crystal  space group  method  result
Pa3As4  I-43d  DFT-PBEsol  magnetic moment 0.00 μB/atom
hexagonal ZnMo<sub>2</sub>N  #187  DFT-r2SCAN  volume 12.6 Å³/atom